When interstitial zinc at the 30° Shockley partial with an gallium core in cubic gallium antimonide [No. 216] (Burgers vector 1/6⟨112⟩, line along ⟨110⟩, glide plane (111), core structure: glide set, with its core atoms paired along the line, one defect per 17.3 Å of line) is calculated with HSE06 on r²SCAN geometries (remark: the same calculation in r2SCAN missed its lab check in Si; an electronic state is unsure), the defect–dislocation binding energy at EF = EV + 0.1 eV, positive for attraction is 1.07 eV and the defect–dislocation binding energy at EF = EV + 0.69 eV, positive for attraction is 0.81 eV.
When Ti_i at the 30° Shockley partial in cubic germanium [No. 227] (Burgers vector 1/6⟨112⟩, line along ⟨110⟩, glide plane (111), core structure: glide set, with its core atoms paired along the line, one defect per 16.1 Å of line) is calculated with HSE06 on r²SCAN geometries (remark: the same calculation in r2SCAN missed its lab check in Si; an electronic state is unsure), the defect–dislocation binding energy at EF = EV + 0.11 eV, positive for attraction is 0.20 eV and the defect–dislocation binding energy at EF = EV + 0.61 eV, positive for attraction is 0.42 eV.
We ran r²SCAN on As on Al's site at the Al core of the 30° Shockley partial in AlAs [F-43m] (Burgers vector 1/6⟨112⟩, line along ⟨110⟩, glide plane (111), core structure: glide set, with its core atoms paired along the line, one defect per 16.1 Å of line) (remark: this method missed its lab check in Si) and found that its dislocation binding energy of the defect with charge 0, positive if attractive is 1.29 eV.
We ran r²SCAN on W on Si's site at the C core of the basal 30° Shockley partial in SiC [P63mc] (4H polytype, Burgers vector 1/3⟨1-100⟩, line along ⟨11-20⟩, glide plane (0001), core structure: glide set, with its core atoms paired along the line, one defect per 12.3 Å of line) (remark: this method missed its lab check in Si) and found that its defect–dislocation binding energy at midgap EF, q = 0 at the core and q = +1 in the bulk, positive for attraction is 1.77 eV, its dislocation binding energy of the defect with charge +2, positive if attractive is 0.67 eV, its dislocation binding energy of the defect with charge +1, positive if attractive is 1.48 eV and its dislocation binding energy of the defect with charge 0, positive if attractive is 1.81 eV.
When Si-site Fe at a full 60° dislocation in cubic silicon [No. 227] (Burgers vector 1/2⟨110⟩, line along ⟨110⟩, glide plane (111), core structure: glide set, with a 5/7 ring and its core atoms paired along the line, one defect per 15.4 Å of line) is calculated with dielectric-dependent r²SCAN hybrid on r²SCAN geometries (remark: the same calculation in r2SCAN missed its lab check), the defect–dislocation binding energy at midgap EF, q = 0 at the core and q = -1 in the bulk, positive for attraction is 1.43 eV.
When interstitial zinc at the 30° Shockley partial with an antimony core in cubic aluminum antimonide [No. 216] (Burgers vector 1/6⟨112⟩, line along ⟨110⟩, glide plane (111), core structure: glide set, with its core atoms paired along the line, one defect per 17.5 Å of line) is calculated with HSE06 on r²SCAN geometries (remark: the same calculation in r2SCAN missed its lab check in Si), the dislocation binding energy of the defect with charge 0, positive if attractive is 1.44 eV.
When the As vacancy at the Ga core of the sessile vacancy-type Frank partial in cubic gallium(III) arsenide [No. 216] (Burgers vector b = 1/3⟨111⟩, dislocation line ∥ ⟨110⟩, stacking fault plane (111), most stable core found, defect spacing along the line 16.0 Å) is calculated with r²SCAN (remark: this method missed its lab check in Si; includes the potential of a charged line, which depends on the cell; may include the metastable core's own relaxation), the defect–dislocation binding energy at EF = EV + 0.09 eV, positive for attraction is 1.30 eV and the defect–dislocation binding energy at EF = EV + 0.85 eV, positive for attraction is 2.18 eV.
When S on P's site at the In core of the 30° Shockley partial in InP [F-43m] (Burgers vector 1/6⟨112⟩, line along ⟨110⟩, glide plane (111), core structure: glide set, with its core atoms paired along the line, one defect per 16.7 Å of line) is calculated with HSE06 on r²SCAN geometries (remark: the same calculation in r2SCAN missed its lab check in Si; includes the potential of a charged line, which depends on the cell), the defect–dislocation binding energy at EF = EV + 0.83 eV, positive for attraction is 0.38 eV and the defect–dislocation binding energy at EF = EV + 1.33 eV, positive for attraction is 0.38 eV.